Calculated properties

| crystal | symmetry | system | method | ΔEf [eV atom⁻¹] | lab value |
|---|---|---|---|---|---|
| epsilon-TeI4 | - | - | DFT-PBE | -0.12 | TeI4 (phase not stated): formation enthalpy -35.9 kJ/mol (298.15 K, heat of solution) |
| B2 LaMg | Pm-3m | - | SCAN | -0.13 | formation enthalpy -17.991 kJ/mol, or -0.093232 eV/atom (298 K) |
| orthorhombic PdS2 | - | on the r2SCAN+rVV10 structure | RPA | -0.30 | formation enthalpy -19.4 kcal/mol (298 K) |
| alpha-Sb5O7I | - | - | DFT-HSE06 | -1.19 | - |
| CeMoO4Cl | Pc | - | r²SCAN+rVV10 | -2.77 | - |
| rock salt PbTe | - | - | r²SCAN0 | -0.54 | formation enthalpy -69.1 kJ/mol |
| CaCuP2O7 | P2_1/c | - | r²SCAN+U | -2.52 | - |
| alpha-GaF3 | - | - | r²SCAN-L | -2.71 | formation enthalpy -1163 kJ/mol, or -3.0134 eV/atom (hexagonal) |
| Co2B | I4/mcm | - | revTPSS | -0.30 | - |
| Li2WO4 | R-3 | - | BLYP | -2.50 | formation enthalpy -1603.7 kJ/mol, or -2.3745 eV/atom (hexagonal, 298 K) |
| AlAs | - | - | RPBE | -0.46 | formation enthalpy -0.603 eV/atom (298 K) |
| perovskite KMgF3 | Pm-3m | - | r²SCAN+D3 | -3.62 | - |